amorphous InGaZnO4 (cooled at 3 K/ps), Ga atom (bonded to 4 O; 2.87 Å from the defect) at interstitial H (charge -1; as H on metal; nearest metals In at 1.8 Å, Ga at 2.7 Å, Zn at 2.9 Å, Ga at 2.9 Å and In at 2.9 Å); LAK on r²SCAN geometries (remark: such values missed their lab check; a learned potential made the glass; usually not the lowest form at this charge; includes a lasting rearrangement of the glass); ⁷¹Ga quadrupole coupling constant (C_Q): 10.8 MHz